Rb2NaScBr6 (space group I4/m), neutral point defect H_i, 30-atom host supercell, chemical potentials taken from the elemental phases / PBEsol / E_f 2.2 eV
GeSi3C (space group R3m), Ga substituting for Si (site 3 of 6), 1 in 18 / HSE06 / mean density of states in a window of roughly ±0.4 eV centred on EF 0.071 states/eV per atom
Sc2ZrPd (space group P4/mmm) / PBEsol+DMFT / computed bandgap energy 0.0 eV
Ca2AuCuP2 (space group P-6m2), neutral point defect V_P (next to 3 Cu), 24-atom host supercell, chemical potentials taken from the elemental phases / r2SCAN / E_f 4.1 eV
Rb2VAs2 (space group Ibam), point defect Bi_V, substituted fraction x = 1/6 / GAM (remark: doubtful: it includes the strain energy of another functional's geometry) / substitution energy 0.4 eV
RbK3Na2Li2Te4 (space group Fmm2) / HSE06 / average volume per atom 33 Å^3/atom
RuPdGa2 (space group P4/mmm) / PBEsol / bulk modulus B 192 GPa
AuAsTe4 (space group C2/m) / PBEsol / lowest zone-centre optic mode frequency (negative when imaginary) 47.50 1/cm
Ta4VMoC4 (space group P-1), point defect W_Ta (site 2 of 2), substituted fraction x = 1/12 / BLYP (remark: doubtful: the cells may differ in a second way, such as a distortion that only some of them made, so their differences needn't come from the stated change) / mean density of states in a window of roughly ±0.4 eV centred on EF 0.553 states/eV per atom
Hf3Cu2Zn3 (space group P-62m) / r2SCAN / mean density of states in a window of roughly ±0.4 eV centred on EF 0.733 states/eV per atom
La2AgF8 (space group C2/m), (010) surface, film thickness 11.3 Å / HISS / computed bandgap energy 0.0 eV
In4P3Sb (space group Pmm2), point defect Se_P (site 1 of 2), substituted fraction x = 1/12 / LDA / computed energy separation between the highest filled and lowest empty states 0.000 eV
Ti2Ta2C3 (space group C2/m), (001) surface, film thickness 15.5 Å / r2SCAN / mean nearest-neighbour distance 2.109 Å / geometric slab thickness excluding atomic radii 13.98 Å / minimum distance between any two atoms 2.048 Å
Ba4SrAu (space group P21/m), (010) surface, film thickness 8.4 Å / BLYP+D3(BJ) (remark: doubtful: it includes the strain energy of another functional's geometry) / γ_surf 0.7 J/m^2
V3Ir (space group Fm-3m), (110) surface, film thickness 6.3 Å / r2SCAN / mean nearest-neighbour distance 2.529 Å / geometric slab thickness excluding atomic radii 4.175 Å / minimum distance between any two atoms 2.497 Å
TiPd4Ni3Ge4 (space group P-42m), (001) surface, film thickness 19.2 Å / HISS / mean density of states in a window of roughly ±0.2 eV centred on EF 0.319 states/eV per atom / spin polarization near EF -11.94 % / highest spin moment of any atom 1.192 Bohr magnetons
Sc8C2O (space group C2/m), (110) surface, film thickness 16.8 Å / r2SCAN / electron work function 3.0 eV
BaPtTe (space group P63/mmc), (11-20) surface, film thickness 4.6 Å / PBEsol / electron work function 2.9 eV
MgCdS2 (space group Pna21) / TPSS (remark: doubtful: it includes the strain energy of another functional's geometry) / formation energy per atom -1.1 eV per atom
Zn8S5Se2Te (space group P3m1), neutral point defect V_Se (site 1 of 2), supercell of 48 atoms / sX-LDA / computed largest Eg near the Fermi energy 0.790 eV / computed energy separation between the highest filled and lowest empty states 0.790 eV
CaAg2ZnF8 (space group C2/m), (010) surface, film thickness 6.9 Å / HSE06 / computed bandgap energy 0.3 eV
Sc2AlN3 (space group Pmmn), point defect Zr_Sc (site 2 of 2), substituted fraction x = 1/16 / PBEsol / substitution energy 0.1 eV
Mg2ScSn3 (space group Cmmm) / PET-OMat-S (machine-learned potential) / average volume per atom 23 Å^3/atom
CaIn2TiO6 (space group R3), neutral Ca vacancy, 40-atom cell / r2SCAN+D3(BJ)-ATM / net magnetic moment of the simulation cell (spin only) 2 Bohr magnetons / highest spin moment of any atom 0.371 Bohr magnetons
Cu2SiTe3 (space group Imm2) / SevenNet-l3i5 (machine-learned potential) / average volume per atom 27 Å^3/atom
Mo2Se3Te (space group P2/m), sheet, 1 layer / rev-vdW-DF2 (remark: doubtful) / conduction band minimum below the vacuum level 4.3 eV
Mg2Cd3Se3Te2 (space group R3m) / LDA (remark: doubtful: it includes the strain energy of another functional's geometry) / formation energy per atom -0.7 eV per atom
Ca2Zn3Ga4Si (space group C222), In substituting for Ga (site 2 of 3), 1 in 12 / PBEsol / mean density of states in a window of roughly ±0.4 eV centred on EF 0.253 states/eV per atom
Pt3Ni4 (space group R-3m), Ir substituting for Pt (next to 3 Ni and 9 Pt), 16.7% Ir / r2SCAN / mean density of states in a window of roughly ±0.4 eV centred on EF 1.023 states/eV per atom / spin polarization near EF -41.35 % / net magnetic moment of the simulation cell (spin only) 7.436 Bohr magnetons / highest spin moment of any atom 0.998 Bohr magnetons
BaIr2As2 (space group I4/mmm), (100) surface, film thickness 8.1 Å / r2SCAN+D3(BJ)-ATM+SOC (remark: doubtful: it includes the strain energy of another functional's geometry) / γ_surf 1.0 J/m^2
YbZn2As2 (space group P-3m1) / r2SCAN (remark: 4f levels left out) / mean density of states in a window of roughly ±0.2 eV centred on EF 1.429 states/eV per atom
CrRu2 (space group Pnma) / N12 / mean density of states in a window of roughly ±0.4 eV centred on EF 0.925 states/eV per atom